DFT results

Crystal	Space group	Theory	Result
Ir2CuSi	Fm-3m	r2SCAN	unscreened Drude plasma frequency ħω_p 6.19 eV; first (lowest) plasmon energy 20.70 eV; solar-weighted absorptance of an optically thick sample 43 %; VLT (10 nm film) 25 %; average imaginary part of the interband relative permittivity (800–2500 nm) 16
Ti4AuAlN2	P-6m2	r2SCAN	unscreened Drude plasma frequency ħω_p 2.66 eV; minimum principal-axis bare plasma energy ħω_p,min 2.22 eV; first (lowest) plasmon energy 14.19 eV; solar-weighted absorptance of an optically thick sample 42 %; VLT (10 nm film) 23 %; hyperbolic window width 0.00 eV
Zr3Ni4Si4	Immm	r2SCAN	unscreened Drude plasma frequency ħω_p 1.85 eV; minimum principal-axis bare plasma energy ħω_p,min 1.17 eV; first (lowest) plasmon energy 19.18 eV; solar-weighted absorptance of an optically thick sample 47 %; VLT (10 nm film) 24 %; hyperbolic window width 0.00 eV
AuZrTe2	Amm2	r²SCAN+rVV10	unscreened Drude plasma frequency ħω_p 4.43 eV; minimum principal-axis bare plasma energy ħω_p,min 1.44 eV; first (lowest) plasmon energy 16.67 eV; solar-weighted absorptance of an optically thick sample 50 %; VLT (10 nm film) 33 %; hyperbolic window width 0.55 eV
NdAu2Si2	I4/mmm	r2SCAN	unscreened Drude plasma frequency ħω_p 5.18 eV; first (lowest) plasmon energy 15.15 eV; solar-weighted absorptance of an optically thick sample 45 %; VLT (10 nm film) 25 %; hyperbolic window width 0.00 eV; average imaginary part of the interband relative permittivity (800–2500 nm) 22
HfNbAg2Ge4	P4mm	r2SCAN	unscreened Drude plasma frequency ħω_p 3.26 eV; minimum principal-axis bare plasma energy ħω_p,min 2.22 eV; first (lowest) plasmon energy 16.92 eV; solar-weighted absorptance of an optically thick sample 41 %; VLT (10 nm film) 16 %; hyperbolic window width 0.00 eV
LaCuGaGe2	I-4m2	r2SCAN	unscreened Drude plasma frequency ħω_p 5.04 eV; minimum principal-axis bare plasma energy ħω_p,min 4.14 eV; first (lowest) plasmon energy 14.21 eV; Q_LSP (−ε′/ε″) at 633 nm 0.07; solar-weighted absorptance of an optically thick sample 40 %; VLT (10 nm film) 21 %
ThBe13	Fm-3c	r2SCAN	unscreened Drude plasma frequency ħω_p 4.36 eV; first (lowest) plasmon energy 17.04 eV; solar-weighted absorptance of an optically thick sample 45 %; VLT (10 nm film) 24 %; average imaginary part of the interband relative permittivity (800–2500 nm) 24
Y2MgCo	P4/mmm	r2SCAN	unscreened Drude plasma frequency ħω_p 3.33 eV; minimum principal-axis bare plasma energy ħω_p,min 2.61 eV; first (lowest) plasmon energy 12.03 eV; solar-weighted absorptance of an optically thick sample 45 %; VLT (10 nm film) 27 %; hyperbolic window width 0.00 eV
CaNiZn	Imma	r2SCAN	unscreened Drude plasma frequency ħω_p 4.61 eV; minimum principal-axis bare plasma energy ħω_p,min 3.93 eV; first (lowest) plasmon energy 11.39 eV; Q_LSP (−ε′/ε″) at 633 nm 0.39; solar-weighted absorptance of an optically thick sample 34 %; VLT (10 nm film) 31 %
Li3Pt2In3	R3m	r2SCAN	unscreened Drude plasma frequency ħω_p 6.63 eV; minimum principal-axis bare plasma energy ħω_p,min 6.24 eV; first (lowest) plasmon energy 12.70 eV; Q_LSP (−ε′/ε″) at 633 nm 2.6; solar-weighted absorptance of an optically thick sample 26 %; VLT (10 nm film) 59 %
BaMg2Zn4Al	R-3m	r2SCAN	unscreened Drude plasma frequency ħω_p 5.23 eV; minimum principal-axis bare plasma energy ħω_p,min 2.50 eV; first (lowest) plasmon energy 10.60 eV; Q_LSP (−ε′/ε″) at 633 nm 0.40; solar-weighted absorptance of an optically thick sample 29 %; VLT (10 nm film) 17 %
Ag3Au	Pmmn	r2SCAN	unscreened Drude plasma frequency ħω_p 8.10 eV; Q_LSP (−ε′/ε″) at 633 nm 4.7; solar-weighted absorptance of an optically thick sample 13 %; VLT (10 nm film) 55 %; hyperbolic window width 0.00 eV; average imaginary part of the interband relative permittivity (800–2500 nm) 19
Ba2InSb2	Cmc21	r²SCAN+rVV10	unscreened Drude plasma frequency ħω_p 1.79 eV; minimum principal-axis bare plasma energy ħω_p,min 1.04 eV; first (lowest) plasmon energy 10.40 eV; interband absorption onset energy 0.32 eV; solar-weighted absorptance of an optically thick sample 64 %; VLT (10 nm film) 39 %
TaNb3In2C2	P3m1	r2SCAN	unscreened Drude plasma frequency ħω_p 4.27 eV; minimum principal-axis bare plasma energy ħω_p,min 3.10 eV; first (lowest) plasmon energy 17.65 eV; solar-weighted absorptance of an optically thick sample 48 %; VLT (10 nm film) 24 %; hyperbolic window width 0.00 eV
Sr2Cu2ZnAl	Ibam	r2SCAN	unscreened Drude plasma frequency ħω_p 4.35 eV; minimum principal-axis bare plasma energy ħω_p,min 2.79 eV; first (lowest) plasmon energy 11.03 eV; Q_LSP (−ε′/ε″) at 633 nm 1.1; solar-weighted absorptance of an optically thick sample 30 %; VLT (10 nm film) 39 %
Y2Bi	I4/mmm	r²SCAN+rVV10	unscreened Drude plasma frequency ħω_p 2.90 eV; minimum principal-axis bare plasma energy ħω_p,min 2.08 eV; first (lowest) plasmon energy 13.58 eV; solar-weighted absorptance of an optically thick sample 57 %; VLT (10 nm film) 41 %; hyperbolic window width 0.00 eV
AuRh2S4	Fd-3m	r2SCAN	unscreened Drude plasma frequency ħω_p 2.01 eV; first (lowest) plasmon energy 6.05 eV; solar-weighted absorptance of an optically thick sample 59 %; VLT (10 nm film) 30 %; average imaginary part of the interband relative permittivity (800–2500 nm) 5.9
Ca2PdAuAl4	Amm2	r2SCAN	unscreened Drude plasma frequency ħω_p 4.63 eV; minimum principal-axis bare plasma energy ħω_p,min 4.11 eV; first (lowest) plasmon energy 13.40 eV; Q_LSP (−ε′/ε″) at 633 nm 0.03; solar-weighted absorptance of an optically thick sample 41 %; VLT (10 nm film) 29 %
PtZnSi	Pnma	r2SCAN	unscreened Drude plasma frequency ħω_p 4.70 eV; minimum principal-axis bare plasma energy ħω_p,min 4.25 eV; first (lowest) plasmon energy 18.70 eV; Q_LSP (−ε′/ε″) at 633 nm 0.27; solar-weighted absorptance of an optically thick sample 40 %; VLT (10 nm film) 30 %
SnSbSe3	R3m	r²SCAN+rVV10	unscreened Drude plasma frequency ħω_p 3.07 eV; minimum principal-axis bare plasma energy ħω_p,min 2.98 eV; first (lowest) plasmon energy 17.36 eV; interband absorption onset energy 0.38 eV; solar-weighted absorptance of an optically thick sample 53 %; VLT (10 nm film) 19 %
Ni4AlSi2	P21/m	r2SCAN	unscreened Drude plasma frequency ħω_p 3.70 eV; minimum principal-axis bare plasma energy ħω_p,min 3.01 eV; first (lowest) plasmon energy 20.05 eV; Q_LSP (−ε′/ε″) at 633 nm 0.16; solar-weighted absorptance of an optically thick sample 43 %; VLT (10 nm film) 34 %
YPd2CuAl4	R-3m	r2SCAN	unscreened Drude plasma frequency ħω_p 5.26 eV; minimum principal-axis bare plasma energy ħω_p,min 3.32 eV; first (lowest) plasmon energy 15.56 eV; Q_LSP (−ε′/ε″) at 633 nm 0.35; solar-weighted absorptance of an optically thick sample 39 %; VLT (10 nm film) 34 %
ordered YGa0.5Al0.5	Fm-3m	r2SCAN	unscreened Drude plasma frequency ħω_p 4.01 eV; first (lowest) plasmon energy 13.59 eV; interband absorption onset energy 0.45 eV; Q_LSP (−ε′/ε″) at 633 nm 0.09; solar-weighted absorptance of an optically thick sample 40 %; VLT (10 nm film) 16 %